First-principles data

r2SCAN with semicore states gives an O atom (bonded to 2 Ga and 1 Zn at 1.83 to 1.96 Å) in amorphous Ga-Zn-O with Ga:Zn = 2:1 (no defects, quench #5) (remark: such values missed their lab check; a learned potential made the glass) a C_Q (e²qQ/h) of ¹⁷O of 5.22 MHz.